Compound & Symmetry & Case & Method & Result \\
\hline
TaRhGa (21$\bar{3}$0) & P6$_{3}$/mmc & - & r²SCAN & workfunction 5.03 eV \\
Pt5Sn2 & P4/mmm & (001) surface & r²SCAN & H adsorption energy (r2SCAN) -0.54 eV \\